Simulation summary

formula  symmetry  case  theory  remark  result  measured
TiP2O6F2  P-3m1  biaxially strained by -1.5% in the (0001) plane  r2SCAN+D3(BJ)  -  energy relative to the unstrained cell 4.733 meV/atom; mean in-plane stress, positive in tension -4.026 GPa  -
Ca2Mg3Pd2  C2/m  biaxially strained by +1% in the (001) plane  HSE06  -  density of states within about 0.2 eV of the Fermi level 0.408 states/eV per atom; energy relative to the unstrained cell 0.866 meV/atom; mean in-plane stress, positive in tension 0.657 GPa  -
Na2YScSe4  P2/m  -  LDA  -  hole mass (harmonic mean over directions) 0.369 m_e  -
B1 MgSe  -  -1.5% strain applied along the [111] axis  DD-r2SCANH  -  computed band gap 3.28 eV  unstrained MgSe (zinc blende, F-43m): band gap 4.05 eV (300 K)
BaLaRh2Ge2  P4mm  -  r²SCAN  -  volume 24.4 Å³ per atom  -
In2Ga2As3Sb  P3m1  biaxially strained by +1% in the (0001) plane  rev-vdW-DF2  -  energy relative to the unstrained cell 1.776 meV/atom; mean in-plane stress, positive in tension 1.043 GPa  -
Ag2Sc2S3Se  C2  -  r²SCAN  -  volume 25.0 Å³ per atom  -
ZnSiO3  Ibam  -  SevenNet-0 (machine-learned potential)  -  energy of formation -2.28 eV per atom  ZnSiO3 (phase not stated): formation enthalpy -1260 kJ/mol, or -2.612 eV/atom (298 K)
YAu2Si2  I4/mmm  [110]–[001] shear strain: +4.5%  HSE06  -  lowest optical phonon at the zone centre (negative if imaginary) 49.25 cm⁻¹  -
Sc2MgO4  R3m  -  GGA-PBEsol  without LO-TO splitting  top optical phonon 649 cm⁻¹  -
GeSi5  P3m1  biaxially strained by -2.25% in the (0001) plane  SCAN+rVV10  -  computed smallest direct gap 1.889 eV  -
Hf3TiZr4N2  Fmmm  -  HSE12  -  volume 18.0 Å³ per atom  -
Cd4ZnSeTe4  R3m  -  HSE12s  -  computed smallest direct gap 1.328 eV  -
MoCoNi2Al2  I4/mmm  -  EAM (force field)  -  transverse speed of sound in a polycrystal 2.289 km/s; elastic Debye temperature 319.3 K  -
Au2Ag2SnSb  I4mm  cell parameters taken from Au2Cu2SnSb  LDA  -  density of states within about 0.2 eV of the Fermi level 0.296 states/eV per atom  -
ZrCu2Ga  Fm-3m  -0.75% strain applied along the [111] axis  GGA-PBEsol  -  density of states within about 0.2 eV of the Fermi level 0.295 states/eV per atom; mean Fermi velocity 7.483 10⁵ m/s; energy relative to the unstrained cell 0.414 meV/atom; uniaxial stress, positive in tension -1.290 GPa  -
TaPd5  Cmmm  biaxially strained by +1.6% in the (010) plane  GAM  -  density of states within about 0.2 eV of the Fermi level 0.572 states/eV per atom; energy relative to the unstrained cell 4.812 meV/atom; mean in-plane stress, positive in tension 2.953 GPa  -
Bi2ScInO  P4/mmm  -  OFR2  -  energy of formation -0.72 eV per atom  -
Sc3In3GaN7  R3m  -  r2SCAN0  -  computed smallest direct gap 3.552 eV  -
KRhF6  R-3  -  PBEsol+SOC  -  net moment 0.25 μB per atom  -
BN  Fmm2  +4.5% shear strain between [100] and [010]  HISS  -  computed band gap 5.27 eV  unstrained BN (phase not stated): band gap 6.4 eV (300 K, indirect)
Sb3AlN3As  Pm  -  GGA-PBEsol  -  volume 18.2 Å³ per atom  -
Cd2Zn2SeS3  C2  -  PET-MAD-S 1.6 (machine-learned potential)  -  bulk modulus 64 GPa  -
Ir3Ga2Al  P4/mmm  -  GGA-PBEsol  -  resistivity at 300 K 10.6 μΩ cm  -
La2NiGaC  P4/mmm  -  HISS  doubtful: a missing or small moment may come from starting with too little spin, or none  density of states within about 0.2 eV of the Fermi level 0.569 states/eV per atom  -
Be2C3  Pnnm  +1.2% strain applied along the [010] axis  r²SCAN  without LO-TO splitting  top optical phonon 1873 cm⁻¹  -
KAgTiF6  P312  -  BLYP  -  energy of formation -3.06 eV per atom  -
Ta3W5  Pmm2  -  HSE06  -  computed band gap 0.00 eV  -
KBaV2O6  Fm-3m  -  r²SCAN  -  volume 11.5 Å³ per atom  -
LuCoZn  Imma  cell parameters taken from ScCoZn  GGA-PBEsol  -  density of states within about 0.2 eV of the Fermi level 0.588 states/eV per atom  -
CrNiP  P-62m  -  r²SCAN  -  energy of formation -0.59 eV per atom  -
L12 NbRh3  -  (111) plane strained biaxially by -3%, remaining dimensions unchanged  r²SCAN  -  mean distance to the nearest neighbour 2.652 Å; shortest distance from Nb to its first shell of neighbours 2.652 Å; longest distance from Nb to its first shell of neighbours 2.707 Å  -